Within r2SCAN+rVV10, LaY3Sb4 in Cmmm is found to have a La 5d partial density of states at the Fermi level per eV per La atom of 0.12, a La 4f partial density of states at the Fermi level per eV per La atom of 0.029, an Y 4d partial density of states at the Fermi level per eV per Y atom of 0.11, a Sb 5s partial density of states at the Fermi level per eV per Sb atom of 0.00 and a Sb 5p partial density of states at the Fermi level per eV per Sb atom of 0.082.

hexagonal Rb6CaO4 in P63mc, hexagonal was studied in r²SCAN, where its in-plane (ab) hole effective mass equals 4.9 m0 and its c-axis hole effective mass equals 3.2 m0.

Within r2SCAN+SOC, monoclinic C11H12F2N4O3 in P21, monoclinic is found to have a spin splitting ΔEVB of 0.00 meV and a spin splitting ΔCB of 0.00 meV.

triclinic C24H24Cl2CuN8O10 in P-1, triclinic was studied in r2SCAN+rVV10, where its Vzz(Cu) equals -13.2 ×10²¹ V/m², its Cu quadrupolar asymmetry parameter ηQ equals 0.09, its Cu quadrupolar coupling constant CQ (absolute value) equals 70.0 MHz, its frequency of the uppermost Cu NQR line equals 35.0 MHz, its Vzz(Cl) equals 0.85 ×10²¹ V/m² and its Cl quadrupolar asymmetry parameter ηQ equals 0.25.